Ba$_{8}$LuCr$_{7}$F$_{40}$ in P1 | r2SCAN+U (remark: the magnetic order is undecided) | maximum on-site magnetic moment: 2.39 μ_B | magnetisation μ$_{0M}$: 0.13 T | magnetic energy difference ΔE = E$_{other}$ − E$_{FM}$ (lowest-energy other order): -1 meV per magnetic atom
CoMo$_{3}$Sb$_{4}$O$_{4}$F$_{36}$ in P1 | r2SCAN+rVV10 (remark: the magnetic order is undecided) | maximum on-site magnetic moment: 1.18 μ_B | magnetisation μ$_{0M}$: 0.05 T | magnetic energy difference ΔE = E$_{other}$ − E$_{FM}$ (lowest-energy other order): 0.0 meV per magnetic atom
GdNiGa$_{3}$Ge in I4/mmm | DFT (r2SCAN) | maximum on-site magnetic moment: 7.09 μ_B | magnetisation μ$_{0M}$: 0.00 T | absolute spin polarisation at the Fermi level: 0.00 % | magnetic energy difference ΔE = E$_{other}$ − E$_{FM}$ (lowest-energy other order): -10 meV per magnetic atom
Cr$_{3}$VO$_{6}$ in R3 | r2SCAN+U | maximum on-site magnetic moment: 2.41 μ_B | magnetisation μ$_{0M}$: 0.12 T | magnetic energy difference ΔE = E$_{other}$ − E$_{FM}$ (lowest-energy other order): -31 meV per magnetic atom
TiV$_{15}$O$_{24}$ in P1 | r2SCAN+U (remark: the magnetic order is undecided) | maximum on-site magnetic moment: 1.72 μ_B | magnetisation μ$_{0M}$: 0.14 T | magnetic energy difference ΔE = E$_{other}$ − E$_{FM}$ (lowest-energy other order): -11 meV per magnetic atom
Ti$_{2}$CoNi in P4/mmm | DFT (PBEsol) | maximum on-site magnetic moment: 0.71 μ_B | magnetisation μ$_{0M}$: 0.00 T | absolute spin polarisation at the Fermi level: 0.00 % | magnetic energy difference ΔE = E$_{other}$ − E$_{FM}$ (lowest-energy other order): -6 meV per magnetic atom
ScWTc$_{2}$ in Fm-3m | DFT (r2SCAN) (remark: the magnetic order is undecided) | maximum on-site magnetic moment: 0.15 μ_B | magnetisation μ$_{0M}$: 0.05 T | absolute spin polarisation at the Fermi level: 6 % | magnetic energy difference ΔE = E$_{other}$ − E$_{FM}$ (lowest-energy other order): 1 meV per magnetic atom
B19 VPt | DFT (r2SCAN) | maximum on-site magnetic moment: 1.39 μ_B | magnetisation μ$_{0M}$: 0.00 T | absolute spin polarisation at the Fermi level: 0.00 % | magnetic energy difference ΔE = E$_{other}$ − E$_{FM}$ (lowest-energy other order): -113 meV per magnetic atom
Ca$_{3}$Pt$_{2}$Ga in Fd-3m | DFT (r2SCAN) | maximum on-site magnetic moment: 0.05 μ_B | magnetisation μ$_{0M}$: 0.05 T | absolute spin polarisation at the Fermi level: 4 %
ZrReFe in Amm2 | DFT (r2SCAN) | maximum on-site magnetic moment: 2.69 μ_B | magnetisation μ$_{0M}$: 0.00 T | absolute spin polarisation at the Fermi level: 0.00 % | magnetic energy difference ΔE = E$_{other}$ − E$_{FM}$ (lowest-energy other order): -37 meV per magnetic atom
Y$_{2}$NpRu$_{3}$ in P4/mmm | DFT (r2SCAN) (remark: the magnetic order is undecided) | maximum on-site magnetic moment: 3.03 μ_B | magnetisation μ$_{0M}$: 0.00 T | absolute spin polarisation at the Fermi level: 0.00 % | magnetic energy difference ΔE = E$_{other}$ − E$_{FM}$ (lowest-energy other order): -1 meV per magnetic atom
Co$_{3}$Ga in P6$_{3}$/mmc | DFT (r2SCAN) | maximum on-site magnetic moment: 1.79 μ_B | magnetisation μ$_{0M}$: 1.28 T | absolute spin polarisation at the Fermi level: 73 %